DFT results

Compound; Case; Functional; Remark; Result
amorphous InGaZnO4 generated with a cooling rate of 3 K/ps; "O atom (bonded to 2 In and 1 Zn; 3.81 Å from the defect) at interstitial H (charge +1; as a hydroxyl; nearest metals Zn at 2.6 Å, Ga at 2.6 Å, Zn at 2.7 Å, In at 2.8 Å and In at 3.2 Å)"; HSE06 on r2SCAN geometries; "such values missed their lab check; a learned potential made the glass; includes a lasting rearrangement of the glass"; ¹⁷O quadrupole coupling C_Q (eQV_zz/h) 5.59 MHz
a-In–Ga–Zn–O with cation ratio In:Ga:Zn = 2:3:1; "O atom (bonded to 1 In, 2 Ga and 1 Zn; 2.56 Å from the defect) at an O vacancy (charge 0; the missing O was bonded to 1 In and 2 Ga; nearest metals Ga at 1.4 Å, Ga at 1.7 Å, In at 2.3 Å, Ga at 3.5 Å and Zn at 3.6 Å)"; LAK on r2SCAN geometries; "such values missed their lab check; a learned potential made the glass"; ¹⁷O quadrupole coupling C_Q (eQV_zz/h) 2.70 MHz
amorphous In-Ga-Zn oxide (In:Ga:Zn = 2:1:1); "O atom (bonded to 2 Ga and 2 Zn; 2.82 Å from the defect) at interstitial H (charge +1; as a hydroxyl; nearest metals Zn at 2.2 Å, Ga at 2.4 Å, Zn at 2.4 Å, In at 2.6 Å and In at 2.8 Å)"; r²SCAN; "such values missed their lab check; a learned potential made the glass; the sign means little, as η is near 1"; "¹⁷O quadrupole coupling C_Q (eQV_zz/h) 2.35 MHz; electric-field-gradient (EFG) asymmetry η 0.92"
a-InGaO (In:Ga = 3:1); "O atom (bonded to 3 In; 2.87 Å from the defect) at interstitial H (charge -1; as H on metal; nearest metals In at 1.8 Å, In at 2.0 Å, Ga at 3.3 Å, Ga at 3.4 Å and Ga at 3.5 Å)"; r²SCAN; "such values missed their lab check; a learned potential made the glass; usually not the lowest form at this charge; includes a lasting rearrangement of the glass"; "¹⁷O quadrupole coupling C_Q (eQV_zz/h) 4.39 MHz; electric-field-gradient (EFG) asymmetry η 0.07"
a-In–Ga–Zn–O with cation ratio In:Ga:Zn = 1:1:4; "O atom (bonded to 4 Zn; 3.12 Å from the defect) at an O vacancy holding one H (charge -1; as H on metal; the missing O was bonded to 1 Ga and 3 Zn; nearest metals Ga at 1.7 Å, Zn at 2.0 Å, Zn at 2.5 Å, Zn at 2.6 Å and Zn at 3.3 Å)"; r²SCAN; "such values missed their lab check; a learned potential made the glass; it may ionize in a larger cell; metals trap two of the electrons, and in HSE06 such forms are almost never as stable as charge +1; includes a lasting rearrangement of the glass"; "¹⁷O quadrupole coupling C_Q (eQV_zz/h) -2.77 MHz; electric-field-gradient (EFG) asymmetry η 0.41"
amorphous In-Ga-Zn oxide (In:Ga:Zn = 1:1:2); "O atom (bonded to 2 Ga and 2 Zn; 3.05 Å from the defect) at an O vacancy holding one H (charge +1; as H on metal; the missing O was bonded to 1 In and 2 Zn; nearest metals Zn at 1.8 Å, In at 2.0 Å, Zn at 2.8 Å, Zn at 2.9 Å and Zn at 3.0 Å)"; LAK on r2SCAN geometries; "such values missed their lab check; a learned potential made the glass"; ¹⁷O quadrupole coupling C_Q (eQV_zz/h) 2.77 MHz
a-In–Ga–Zn–O with cation ratio In:Ga:Zn = 10:1:1; O atom (bonded to 2 In and 1 Ga at 1.92 to 2.23 Å), defect-free, melt-quenched sample 3; r2SCAN with semicore states; "such values missed their lab check; a learned potential made the glass"; ¹⁷O quadrupole coupling C_Q (eQV_zz/h) 5.10 MHz
a-In–Ga–Zn–O with cation ratio In:Ga:Zn = 2:1:2; "O atom (neighbours Ga at 1.85 Å (which has 4 O), Ga at 1.87 Å (4 O), Zn at 2.09 Å (3 O); 3.16 Å from the defect) at an O vacancy (charge 0; the missing O was bonded to 1 In, 1 Ga and 2 Zn; nearest metals Zn at 1.6 Å, Ga at 1.8 Å, Zn at 1.8 Å, In at 2.9 Å and Zn at 3.4 Å)"; HSE06 on r2SCAN geometries; "such values missed their lab check; a learned potential made the glass"; "¹⁷O quadrupole coupling C_Q (eQV_zz/h) 5.45 MHz; electric-field-gradient (EFG) asymmetry η 0.16"
a-In–Ga–Zn–O with cation ratio In:Ga:Zn = 1:4:1; O atom (bonded to 1 In and 2 Ga at 1.85 to 2.08 Å) (the higher in coupling of 2 such), defect-free, melt-quenched sample 2; r²SCAN; "such values missed their lab check; a learned potential made the glass"; "¹⁷O quadrupole coupling C_Q (eQV_zz/h) 6.69 MHz; electric-field-gradient (EFG) asymmetry η 0.51"
a-In–Ga–Zn–O with cation ratio In:Ga:Zn = 3:2:1; O atom (bonded to 2 In and 1 Ga at 1.84 to 2.18 Å), defect-free, melt-quenched sample 2; r²SCAN; "such values missed their lab check; a learned potential made the glass"; "¹⁷O quadrupole coupling C_Q (eQV_zz/h) 6.45 MHz; electric-field-gradient (EFG) asymmetry η 0.41"
In2O3 in the amorphous state; "O atom (bonded to 3 In; 3.86 Å from the defect) at interstitial H (charge -1; as H on metal; nearest metals In at 1.9 Å, In at 1.9 Å, In at 2.7 Å, In at 2.7 Å and In at 3.4 Å)"; r²SCAN; "such values missed their lab check; a learned potential made the glass; usually not the lowest form at this charge; includes a lasting rearrangement of the glass"; "¹⁷O quadrupole coupling C_Q (eQV_zz/h) 4.59 MHz; electric-field-gradient (EFG) asymmetry η 0.46"
a-In–Ga–Zn–O with cation ratio In:Ga:Zn = 2:2:1; "O atom (bonded to 3 In and 1 Zn; 3.86 Å from the defect) at interstitial H (charge -1; as a hydroxyl; nearest metals Ga at 2.4 Å, In at 2.4 Å, Zn at 2.5 Å, Zn at 2.7 Å and In at 3.1 Å)"; HSE06 on r2SCAN geometries; "such values missed their lab check; a learned potential made the glass; metals trap two of the electrons, and in HSE06 such forms are almost never as stable as charge +1; includes a lasting rearrangement of the glass"; ¹⁷O quadrupole coupling C_Q (eQV_zz/h) 1.93 MHz
amorphous In-Ga-Zn oxide (In:Ga:Zn = 4:2:3); O atom (bonded to 1 Ga and 3 Zn at 1.86 to 2.15 Å), defect-free, quenched sample 4; r2SCAN with semicore states; "such values missed their lab check; a learned potential made the glass; the sign means little, as η is near 1"; ¹⁷O quadrupole coupling C_Q (eQV_zz/h) 2.10 MHz
a-In–Ga–Zn–O with cation ratio In:Ga:Zn = 4:1:1; "O atom (bonded to 3 In and 1 Ga; 2.65 Å from the defect) at an O vacancy holding one H (charge -1; as H on metal; the missing O was bonded to 3 In and 1 Zn; nearest metals Ga at 1.7 Å, In at 1.7 Å, In at 2.5 Å, In at 2.9 Å and Zn at 3.2 Å)"; LAK on r2SCAN geometries; "such values missed their lab check; a learned potential made the glass; metals trap two of the electrons, and in HSE06 such forms are almost never as stable as charge +1"; ¹⁷O quadrupole coupling C_Q (eQV_zz/h) 2.42 MHz
a-GaZnO (Ga:Zn = 1:5); "O atom (bonded to 1 Ga and 3 Zn; 2.87 Å from the defect) at interstitial H (charge -1; as a hydroxyl; nearest metals Zn at 2.4 Å, Zn at 2.4 Å, Zn at 2.6 Å, Zn at 2.6 Å and Zn at 2.7 Å)"; HSE06 on r2SCAN geometries; "such values missed their lab check; a learned potential made the glass; metals trap two of the electrons, and in HSE06 such forms are almost never as stable as charge +1; includes a lasting rearrangement of the glass"; ¹⁷O quadrupole coupling C_Q (eQV_zz/h) -1.83 MHz
a-In–Ga–Zn–O with cation ratio In:Ga:Zn = 1:3:2; O atom (bonded to 1 In and 2 Ga at 1.84 to 2.11 Å), defect-free, melt-quenched sample 1; LAK on r2SCAN geometries; "such values missed their lab check; a learned potential made the glass"; ¹⁷O quadrupole coupling C_Q (eQV_zz/h) 4.90 MHz